r2SCAN shifted to the HSE06 gap predicts that Li6CuB4O10 (space group P-1) has a refractive index n at 21° from [100] (λ = 589 nm) of 1.51, a refractive index at 589 nm in a direction 26° from the b axis of 1.61 and a refractive index (589 nm, 15° from c) of 1.64.
r2SCAN+U shifted to the HSE06 gap predicts that NaCuCoF5 (space group P-1) has a refractive index at 589 nm in a direction 43° from the b axis of 1.47, a refractive index (589 nm, 42° from c) of 1.50 and a refractive index n at 33° from [100] (λ = 589 nm) of 1.53.
r2SCAN+rVV10 shifted to the HSE06 gap predicts that Ga5I4Br (space group I4) has a no(589 nm) of 3.28 and a refractive index at 589 nm for light polarized along c of 3.27.
r2SCAN+rVV10 shifted to the HSE06 gap gives Rb4CeDy3S8 (space group R-3m) a no(589 nm) of 2.08 and a refractive index at 589 nm for light polarized along c of 1.99.
r2SCAN+rVV10 shifted to the HSE06 gap gives C6H18Cl4P2Si (space group P2_1/c) a refractive index n at 44° from [100] (λ = 589 nm) of 1.75, a refractive index at 589 nm for light polarized along b of 1.75 and a refractive index (589 nm, 32° from c) of 1.77.
r2SCAN shifted to the HSE06 gap predicts that Cu2(AsO4)Cl (space group P2_1/m) has a refractive index at 589 nm for light polarized along b of 1.96, a refractive index n at 26° from [100] (λ = 589 nm) of 1.98 and a refractive index (589 nm, 29° from c) of 2.09.
r2SCAN+rVV10 shifted to the HSE06 gap predicts that Bi2O2ICl (space group P4mm) has a no(589 nm) of 2.72 and a refractive index at 589 nm for light polarized along c of 2.50.
r2SCAN shifted to the HSE06 gap gives KCuPd2F8 (space group P-1) a refractive index n at 46° from [100] (λ = 589 nm) of 0.78, a refractive index at 589 nm in a direction 41° from the b axis of 1.91 and a refractive index (589 nm, 4° from c) of 2.68.
r2SCAN+U shifted to the HSE06 gap gives CaFeO2 (space group P-42_1m) a no(589 nm) of 2.13 and a refractive index at 589 nm for light polarized along c of 2.26.
r2SCAN shifted to the HSE06 gap + spin-orbit coupling gives yellow-phase CsPbI3 an index of refraction for a-polarized light (589 nm) of 2.43, a refractive index at 589 nm for light polarized along b of 2.55 and a refractive index at 589 nm for light polarized along c of 2.45. In the lab, CsPbI3 (phase not stated) shows a refractive index of 2.46 (at 435 nm).
r2SCAN+rVV10 shifted to the HSE06 gap predicts that CrPSe4 (space group P-1) has a refractive index at 589 nm in a direction 41° from the b axis of 2.73, a refractive index (589 nm, 46° from c) of 3.31 and an index of refraction for a-polarized light (589 nm) of 3.88.
r2SCAN shifted to the HSE06 gap gives CaAg2ZnF8 (space group P-1) a refractive index (589 nm, 46° from c) of 1.56, a refractive index (589 nm, 48° from c) of 1.83 and a refractive index n at 37° from [100] (λ = 589 nm) of 1.91.
r2SCAN+U shifted to the HSE06 gap gives CoPdTeO6 (space group P-31c) a no(589 nm) of 2.66 and a refractive index at 589 nm for light polarized along c of 2.35.
r2SCAN shifted to the HSE06 gap gives Y(CN2)F (space group Cmcm) an index of refraction for a-polarized light (589 nm) of 1.81, a refractive index at 589 nm for light polarized along b of 2.33 and a refractive index at 589 nm for light polarized along c of 1.89.
r2SCAN+U shifted to the HSE06 gap predicts that ZnFeP2O7 (space group P-1) has a refractive index (589 nm, 35° from c) of 1.72, a refractive index n at 45° from [100] (λ = 589 nm) of 1.74 and a refractive index at 589 nm in a direction 29° from the b axis of 1.76.
r2SCAN+rVV10 shifted to the HSE06 gap predicts that LiBaYCl6 (space group P-31c) has a no(589 nm) of 1.72 and a refractive index at 589 nm for light polarized along c of 1.71.
r2SCAN+rVV10 shifted to the HSE06 gap gives Ga2TeS4 (space group I4/m) a no(589 nm) of 3.16 and a refractive index at 589 nm for light polarized along c of 2.50.
r2SCAN shifted to the HSE06 gap + spin-orbit coupling gives K3TaPo2Se2 (space group Fmm2) an index of refraction for a-polarized light (589 nm) of 2.57, a refractive index at 589 nm for light polarized along b of 2.87 and a refractive index at 589 nm for light polarized along c of 2.75.
r2SCAN+U shifted to the HSE06 gap predicts that MgFe(SeO4)2 (space group I-4m2) has a no(589 nm) of 1.83 and a refractive index at 589 nm for light polarized along c of 1.97.
r2SCAN+U shifted to the HSE06 gap gives Sr2MnTiO6 (space group P4/mmm) a no(589 nm) of 2.48 and a refractive index at 589 nm for light polarized along c of 2.57.
r2SCAN shifted to the HSE06 gap gives InRuF6 (space group R-3) a no(589 nm) of 1.64 and a refractive index at 589 nm for light polarized along c of 1.65.
r2SCAN shifted to the HSE06 gap predicts that Tm6PuO12 (space group R-3) has a no(589 nm) of 2.08 and a refractive index at 589 nm for light polarized along c of 2.02.
r2SCAN shifted to the HSE06 gap predicts that Y(HSO4)3·H2O (space group P-1) has a refractive index at 589 nm in a direction 27° from the b axis of 1.56, a refractive index n at 44° from [100] (λ = 589 nm) of 1.58 and a refractive index (589 nm, 21° from c) of 1.60.
r2SCAN+rVV10 shifted to the HSE06 gap predicts that C11H9Cl2N3O (space group P-1) has a refractive index at 589 nm in a direction 13° from the b axis of 1.67, a refractive index (589 nm, 46° from c) of 1.91 and a refractive index n at 35° from [100] (λ = 589 nm) of 1.99.